Computed values

Formula  Symmetry  Functional  Remark  Result
gillespite II (BaFeSi4O10)  -  r2SCAN+U  -  elastic modulus c44 29.8 GPa; elastic modulus c55 15.2 GPa; elastic modulus c66 52.2 GPa
Ba(AsF6)2  P-1  r2SCAN+rVV10  -  elastic modulus c11 56.5 GPa; elastic modulus c12 14.6 GPa; elastic modulus c13 11.7 GPa; elastic modulus c22 53.1 GPa; elastic modulus c23 15.0 GPa; elastic modulus c33 39.4 GPa
C28H18N6O10Zn2  P-1  r2SCAN+rVV10  -  elastic modulus c24 19.4 GPa; elastic modulus c25 0.3 GPa; elastic modulus c26 1.6 GPa; elastic modulus c34 4.7 GPa; elastic modulus c35 -2.0 GPa; elastic modulus c36 1.8 GPa
monoclinic Li3Nd2(BO3)3  P21/c, no. 14  r²SCAN  -  elastic modulus c46 -4.3 GPa
HfTiIr2Sb2  Pm  r²SCAN  -  elastic modulus c46 -0.2 GPa
monoclinic La2NiGeO6  C2/m, no. 12  r2SCAN+U  -  elastic modulus c44 53.3 GPa; elastic modulus c55 84.6 GPa; elastic modulus c66 20.2 GPa; elastic modulus c15 -10.3 GPa; elastic modulus c25 -2.3 GPa; elastic modulus c35 -18.4 GPa
α-BaAl2Ge2  -  r²SCAN  -  elastic modulus c44 36.5 GPa; elastic modulus c55 36.3 GPa; elastic modulus c66 44.8 GPa
tetragonal Ba2Ca2Sb2F  I4/mmm, no. 139  r2SCAN+rVV10  -  elastic modulus c11 76.8 GPa; elastic modulus c12 28.5 GPa; elastic modulus c13 20.8 GPa; elastic modulus c33 67.1 GPa; elastic modulus c44 21.2 GPa; elastic modulus c66 36.6 GPa
tetragonal In4GaSn  P4/mmm, no. 123  r²SCAN  elastically unstable  elastic modulus c11 37.0 GPa; elastic modulus c12 50.3 GPa; elastic modulus c13 42.6 GPa; elastic modulus c33 59.3 GPa; elastic modulus c44 -5.2 GPa; elastic modulus c66 19.9 GPa
orthorhombic AuGeSe  Pca21, no. 29  r²SCAN  -  elastic modulus c11 132 GPa; elastic modulus c12 61.7 GPa; elastic modulus c13 64.0 GPa; elastic modulus c22 123 GPa; elastic modulus c23 68.6 GPa; elastic modulus c33 114 GPa
hexagonal RbYTe2  P63/mmc, no. 194  r2SCAN+rVV10  -  elastic modulus c11 55.5 GPa; elastic modulus c12 20.6 GPa; elastic modulus c13 19.4 GPa; elastic modulus c33 54.4 GPa; elastic modulus c44 20.9 GPa
BaSbF7  P-1  r²SCAN  -  elastic modulus c11 74.2 GPa; elastic modulus c12 19.3 GPa; elastic modulus c13 12.2 GPa; elastic modulus c22 60.8 GPa; elastic modulus c23 20.4 GPa; elastic modulus c33 44.5 GPa
hexagonal La2ZnSi3  P-6m2, no. 187  r²SCAN  -  elastic modulus c11 160 GPa; elastic modulus c12 54.8 GPa; elastic modulus c13 45.3 GPa; elastic modulus c33 134 GPa; elastic modulus c44 65.8 GPa
Sr2RhPd3Ga4  P-4m2  r²SCAN  -  elastic modulus c11 126 GPa; elastic modulus c12 69.0 GPa; elastic modulus c13 80.1 GPa; elastic modulus c33 115 GPa; elastic modulus c44 36.7 GPa; elastic modulus c66 31.0 GPa
double perovskite Dy2NiMnO6  -  r2SCAN+U  -  elastic modulus c11 300 GPa; elastic modulus c12 156 GPa; elastic modulus c13 127 GPa; elastic modulus c22 307 GPa; elastic modulus c23 143 GPa; elastic modulus c33 322 GPa
tetragonal YRhSn3  I4mm, no. 107  r²SCAN  elastically unstable  elastic modulus c11 116 GPa; elastic modulus c12 57.3 GPa; elastic modulus c13 62.3 GPa; elastic modulus c33 123 GPa; elastic modulus c44 -0.8 GPa; elastic modulus c66 23.2 GPa
orthorhombic TiW2Si6  C222, no. 21  r²SCAN  -  elastic modulus c11 388 GPa; elastic modulus c12 70.2 GPa; elastic modulus c13 116 GPa; elastic modulus c22 419 GPa; elastic modulus c23 100 GPa; elastic modulus c33 486 GPa
orthorhombic Ba4CaMo3O12  Immm, no. 71  r2SCAN+U  -  elastic modulus c44 76.7 GPa; elastic modulus c55 80.8 GPa; elastic modulus c66 72.0 GPa
tetragonal NbPd2  I4/mmm, no. 139  r²SCAN  -  elastic modulus c11 238 GPa; elastic modulus c12 226 GPa; elastic modulus c13 149 GPa; elastic modulus c33 358 GPa; elastic modulus c44 76.6 GPa; elastic modulus c66 127 GPa
orthorhombic Y3Mg2RhIr2In  Amm2, no. 38  r²SCAN  -  elastic modulus c44 31.2 GPa; elastic modulus c55 45.9 GPa; elastic modulus c66 50.6 GPa
monoclinic MgCrF5  P21/c, no. 14  r2SCAN+U  -  elastic modulus c11 81.1 GPa; elastic modulus c12 51.1 GPa; elastic modulus c13 15.0 GPa; elastic modulus c22 138 GPa; elastic modulus c23 25.5 GPa; elastic modulus c33 119 GPa
orthorhombic GaSiP3  Pnma, no. 62  r²SCAN  -  elastic modulus c11 179 GPa; elastic modulus c12 47.6 GPa; elastic modulus c13 57.8 GPa; elastic modulus c22 195 GPa; elastic modulus c23 30.6 GPa; elastic modulus c33 106 GPa
monoclinic Pd8Ge2P  C2/m, no. 12  r²SCAN  -  elastic modulus c44 49.5 GPa; elastic modulus c55 35.2 GPa; elastic modulus c66 41.3 GPa; elastic modulus c15 -25.6 GPa; elastic modulus c25 19.7 GPa; elastic modulus c35 -0.4 GPa
monoclinic Mg3Pd4Al7  C2/m, no. 12  r²SCAN  -  elastic modulus c44 36.0 GPa; elastic modulus c55 12.9 GPa; elastic modulus c66 56.4 GPa; elastic modulus c15 -0.9 GPa; elastic modulus c25 -4.6 GPa; elastic modulus c35 4.8 GPa